{"formula": "ordered Al0.5Ga0.5Te0.25Se0.25S0.5", "case": "nanosheet", "xc": "LDA", "energy of mixing from Ga4TeSeS2 and Al4TeSeS2 as such sheets [meV/atom]": -22.76}